First-principles data

Calculations on V_O with added N near the a-SiO₂/a-InGaZnO₄ interface (model 2) (in the amorphous SiO₂, 1.7 Å away from interface 1) with HISS (remark: one site in one model; the same calculation in HSE06 missed its lab check) yield a +2/+1 CTL referenced to the VBM of amorphous InGaZnO₄ of 1.39 eV, a +1/0 CTL referenced to the VBM of amorphous InGaZnO₄ of 1.72 eV and a 0/-1 CTL referenced to the VBM of amorphous InGaZnO₄ of 3.16 eV.